When K6CaHg4Se4 (P-43m) is calculated with r²SCAN+rVV10, the density ρ is 4.84 g cm⁻³, the ΔE vs. competing phases is 120 meV/atom and the cohesive energy is 2.40 eV per atom.
When the strontium calcium nitride SrCa2N2 (C2/m) (compare: mixture) is calculated with RPBE, the RPBE equilibrium volume is 20.29 Å³ per atom and the formation energy computed using the RPBE functional is -0.504 eV per atom.